Formula, Symmetry, Functional, Result
NiTlFeO4, Pnma, r²SCAN, total magnetic moment per atom 0.00 μ_B/atom
Pb2HfTiO6, R3m, LAK, me* 1.45 m_0